DFT results

[GGA-PBEsol] iron(III) sulfide (0001) (R-3c), 6.9 Å film (remark: doubtful): surface energy = 1.46 J m⁻²